Computed values

Formula & Symmetry & experiment & Method & Bulk modulus [GPa] \\
\hline
CaCu3Pt3O8 & R3 & - & DFT-r2SCAN & 179 \\
monoclinic Cu5Mo4O12 & No. 12 & - & DFT-r2SCAN & 130 \\
rhombohedral CeThN2 & No. 166 & - & DFT-r2SCAN & 144 \\
triclinic CuNbO3 & No. 2 & - & DFT-r2SCAN & 75 \\
hexagonal Ag3MgAlSiO6 & No. 188 & - & DFT-r2SCAN & 166 \\
NaPaO3 & R-3 & - & DFT-r2SCAN & 60 \\
Ca7CdO8 & P4/mmm & - & DFT-r2SCAN & 120 \\
orthorhombic SrIrIn4 & No. 51 & - & DFT-r2SCAN & 66 \\
GeSi6N4 & P21 & - & DFT-r2SCAN & 132 \\
hexagonal Al3BC3 & No. 194 & Al3BC3 (phase not stated): bulk modulus 123 GPa (ceramic) & DFT-r2SCAN & 159 \\
rhombohedral Y2Ga2Sb & No. 166 & - & DFT-r2SCAN & 71 \\
monoclinic Ho2ScRu2Si3 & No. 12 & - & DFT-r2SCAN & 124 \\
orthorhombic TiTa11WSi3B14 & No. 59 & - & DFT-r2SCAN & 285 \\
rhombohedral Lu7Zr8N16 & No. 166 & - & DFT-PBEsol & 212 \\
triclinic K2Ni3O7 & No. 2 & - & DFT-PBEsol & 80 \\
orthorhombic KNd12Co12Si12 & No. 65 & - & r2SCAN+rVV10 & 32 \\